oxygen-vacancy–hydrogen complex near the interface of an amorphous SiO2 film on amorphous InGaZnO4 (0.3 Å into the amorphous SiO2 from interface 1) was studied in r2SCAN meta-GGA (remark: one site in one model; shallow levels aren't counted; the passivant doesn't stay bonded at the defect; its depth differs with its charge), where its most stable defect charge state with the Fermi energy at the amorphous InGaZnO4 valence-band edge equals 3 e and its q at E_F = E_CBM of amorphous InGaZnO4 equals 1 e.